{"compound": "beta-ZrF4 (-111)", "system": "reaction ZrH3* + F* + SiH4(g) → ZrH4* + SiH3F(g) at a top Zr atom (originally bonded to 6 F), 1.80 nm² cell", "method": "rev-vdW-DF2//r²SCAN+rVV10", "remark": "not checked against measurements", "ligand-uptake reaction energy [eV]": 0.28}